gaseous Ti(NMe2)3(OSiH3)⁻, doublet, anion of: tris(dimethylamido)(siloxo)titanium / ωB97X-D3(BJ) / Hirshfeld atomic charge of Ti: 0.45 e / lowest charge on any dimethylamino ligand from Hirshfeld population analysis: -0.34 e / highest Hirshfeld charge on an NMe2 ligand: -0.32 e / q_Hirshfeld(OSiH3): -0.45 e / integrated spin density on the Ti atom (Hirshfeld partitioning): 0.88 / net Hirshfeld spin per N(CH3)2 fragment: 0.03
gaseous TiCl3(dmae)⁻, doublet, anion of: trichloro(2-dimethylaminoethoxo)titanium / ωB97X-D3(BJ) / Hirshfeld atomic charge of Ti: 0.30 e / minimum Hirshfeld atomic charge q(Cl): -0.39 e / maximum Hirshfeld atomic charge q_max(Cl): -0.34 e / Hirshfeld charge on the 2-dimethylaminoethoxo ligand: -0.24 e / integrated spin density on the Ti atom (Hirshfeld partitioning): 0.90 / Hirshfeld spin on each Cl: 0.04